Simulation summary

Within r2SCAN+rVV10, a surface Hf atom (bonded to 6 O, and to O of the adsorbate; 2.0 Å below the adsorbate-free surface's top heavy atom) beside intact adsorbed iPrOH on hydroxylated monoclinic HfO2(-111), with 2.3 terminal OH, 2.3 bridging OH and 2.3 H2O per nm² (coverage 0.76 per nm²) is found to have a shortest Hf–O bond length of 2.03 Å, a max. Hf-O bond distance of 2.28 Å and a substrate–adsorbate bond distance d(Hf–O) of 2.31 Å.